Simulation summary

Sr2TiPbO6 [I4/m] by DFT-PBE (remark: doubtful: it includes the strain energy of another functional's geometry) → enthalpy of formation -2.37 eV per atom
Ni5Mg4Ga [P4/m, #83] by DFT-PBEsol (remark: doubtful: it includes the strain energy of another functional's geometry) → enthalpy of formation -0.19 eV per atom